Formula; Symmetry; Theory; Result
Cs3As; P6_3cm; DFT-r2SCAN; ΔH_f -0.4 eV per atom
1T-HfTe2; P-3m1; AM05; average volume per atom 30 Å^3/atom